DFT results

1. cubic Y2O3, Y vacancy, charge 0, spin 1/2, on the Y site with 6 O at a mean 2.28 Å, about C2 symmetry, nucleus: Y with 6 O at 2.19 to 2.61 Å, 2.61 Å from the atom with the most spin, mean of 2 alike: r2SCAN on HSE06 geometries net spin on the atom (in its Voronoi cell) -0.001 electrons
2. InGaZnO4 with an amorphous structure, O atom (bonded to 1 In, 1 Ga and 1 Zn; 3.67 Å from the defect) at interstitial H (charge -1; as H on metal; nearest metals Zn at 1.7 Å, Zn at 1.8 Å, Ga at 3.0 Å, Ga at 3.0 Å and Zn at 3.2 Å): r2SCAN (remark: not checked against measurements; a learned potential made the glass; usually not the lowest form at this charge; without the cell's charged background, about 0.2 eV higher per unit of positive charge; with the core hole its sign may differ) initial-state O 1s binding-energy shift (relative to its element's mean in the defect-free film) 0.15 eV, initial-state O 1s binding-energy shift (relative to the same atom without the defect) 0.06 eV
3. Si(100)-(2×1), with one H on each dimer atom, band of the Si-H stretch of SiH bonded to three Si (one mode per cell) at the reacting site before the step Si-H* + Hf(NEtMe)4 → Si-NEtMe* + HfH(NEtMe)3, 1.2 nm² cell: rev-vdW-DF2 mean length of the stretching bonds 1.505 Å
4. adsorbate-free CoSi2(111) cut to expose an intact Si-Co-Si sandwich layer, surface Si atom (bonded to 3 Co and 3 Si, and to Cl and Ta of the adsorbate; level with the adsorbate-free surface's top heavy atom; one of 2 alike) beside intact adsorbed TaCl5, at a coverage of 0.91/nm²: PBEsol ΔSCF on r2SCAN+rVV10 geometries (remark: its lab check passed, but had no case like this; at best metastable, as a reacted form is lower) core-level Si 2p3/2 binding energy (from the Fermi level, calibrated to one measured line) 99.77 eV, core-level Si 2p3/2 binding-energy shift (relative to the substrate's own line) 0.19 eV
5. the reaction N2* → 2 N* on Mo(110) precovered with 10.7 O per nm², 1.12 nm² cell: harmonic transition-state theory on rev-vdW-DF2 (remark: this method missed its lab check on clean surfaces' barriers; the layer rearranges into a higher form than its reference, and a lower one may exist; the layer has a lower arrangement that the search missed; the barrier may be far too high, as the path may not begin at the reactant's lowest pose) log10 of the backward rate constant in s⁻¹ (300 °C, per site at unit coverages) -19.2
6. clean (110) surface of NiAl, surface Al atom (bonded to 6 Ni and 3 Al, and to Cl of the adsorbate; 0.2 Å above the adsorbate-free surface's top heavy atom) beside reacted GaCl3 (split into Cl2Ga (on Al and Ni) and Cl (on Al and Ni)), at a coverage of 1.08/nm²: r2SCAN ΔSCF on r2SCAN+rVV10 geometries (remark: its lab check passed, but had no case like this; its calibration, in a metal, may not carry over; other products may be lower) core-level Al 2p3/2 binding energy (from the Fermi level, calibrated to one measured line) 72.94 eV
7. one Ar atom on free-standing monolayer h-BN with a ten-atom hole (two fused rings) whose 8 rim atoms each carry one H, the relaxed defect's two sides differ, and one is called the upper: transition-state theory on r2SCAN+rVV10 (remark: not checked against measurements; rough, by a factor of ten or more; no tunnelling) log10 of the rate of crossing the barrier through the sheet in s⁻¹ (per opening, from the gas at 1 bar, 25 °C) 2.2, log10 of the prefactor for crossing the barrier through the sheet in s⁻¹ (per opening, from the gas at 1 bar, 25 °C) 6.2, log10 of the rate of crossing the barrier through the sheet in s⁻¹ (per opening, from the gas at 1 bar, 400 °C) 4.6, log10 of the prefactor for crossing the barrier through the sheet in s⁻¹ (per opening, from the gas at 1 bar, 400 °C) 6.4
8. Cu2O (Pn-3m), P on O's site, with the pure elements as reservoirs: HSE06 (remark: not checked against measurements) formation energy with Fermi level in mid gap 2.63 eV, most stable charge with Fermi level in mid gap -1 e, formation energy with Fermi level at valence band top (charge 0) 2.95 eV, formation energy with Fermi level at valence band top (charge -1) 3.65 eV